First-principles data

formula & space group & case & functional & result \\
\hline
Ba3ZrTi2O9 (barium zirconium titanium oxide) & Cmm2, No. 35 & biaxial ε∥ = +1.6%, (100) plane & DFT (r2SCAN) & longest Zr bond length in the first coordination shell 2.145 angstrom; out-of-plane strain ε⊥ for the (100) orientation -0.862 % \\
Hf3ZrO8 & Amm2 & +0.8% uniaxial strain along [100] & DFT (PBEsol) & longest Zr bond length in the first coordination shell 2.085 angstrom; strain averaged over the two transverse directions -0.270 % \\
Pb5Hf4ZrO15 (lead hafnium zirconium oxide) & Cmm2, No. 35 & biaxial ε∥ = -1%, (001) plane & DFT (PBE) & longest Zr bond length in the first coordination shell 2.314 angstrom; out-of-plane strain ε⊥ for the (001) orientation 1.093 % \\
HfZr3S8 (hafnium zirconium sulfide) & P1, No. 1 & -2.4% uniaxial strain parallel to [100] & DFT (PBE) & longest Zr bond length in the first coordination shell 2.706 angstrom; strain averaged over the two transverse directions 0.488 % \\
HfZrO4 (hafnium zirconium oxide) & Pban, No. 50 & biaxial ε∥ = +2%, (100) plane & DFT (PBE) & longest Zr bond length in the first coordination shell 2.077 angstrom; out-of-plane strain ε⊥ for the (100) orientation -0.800 % \\
ZrNb2TaSi8 (zirconium niobium tantalum silicide) & C222, No. 21 & - & DFT (r2SCAN) & longest Zr bond length in the first coordination shell 3.293 angstrom \\
HfZr5N6 (hafnium zirconium nitride) & Pmmm, No. 47 & - & DFT (PBEsol) & longest Zr bond length in the first coordination shell 2.303 angstrom \\
ZrTiO4 (zirconium titanium oxide) & Pmma, No. 51 & - & DFT (PBEsol) & longest Zr bond length in the first coordination shell 2.181 angstrom \\
Zr4Cu4HgGe & Cmmm & -0.5% biaxial strain in the (010) plane & DFT (PBEsol) & longest Zr bond length in the first coordination shell 3.258 angstrom; out-of-plane strain ε⊥ for the (010) orientation 0.457 % \\
SrPbZrTiO6 & Pmm2 & -1.5% uniaxial strain along [001] & DFT (PBE) & longest Zr bond length in the first coordination shell 2.211 angstrom; strain averaged over the two transverse directions 0.348 % \\
HfZr3O8 & Pmm2 & -1% biaxial strain in the (100) plane & DFT (PBEsol) & longest Zr bond length in the first coordination shell 2.088 angstrom; out-of-plane strain ε⊥ for the (100) orientation 0.798 % \\
RbLaZr2O6 (rubidium lanthanum zirconium oxide) & Amm2, No. 38 & biaxial ε∥ = +1.6%, (001) plane & DFT (PBE) & longest Zr bond length in the first coordination shell 2.166 angstrom; out-of-plane strain ε⊥ for the (001) orientation -1.113 % \\